{"compound": "hydroxylated (-111) face of monoclinic-phase HfO2 bearing 2.3 terminal and 2.3 bridging OH groups per square nanometer", "system": "surface Hf atom (bonded to 6 O, and to O of the adsorbate; 1.6 Å below the adsorbate-free surface's top heavy atom) beside the adsorbed product of the step O-AlMeCl* + H2O → O-AlCl(OH)* + CH4 (earlier: AlMe2Cl monomer binds at O-H and loses Me as CH4), coverage = 0.76/nm2", "method": "HSE06 ΔSCF on r2SCAN+rVV10 geometries", "remark": "its lab check passed, but had no case like this; its calibration, in a metal, may not carry over; the product may have lower forms; less sure for a transition metal in a compound", "Hf 4f7/2 binding energy (referenced to the vacuum level of the adsorbate-free surface, calibrated to one measured line) [eV]": 21.55}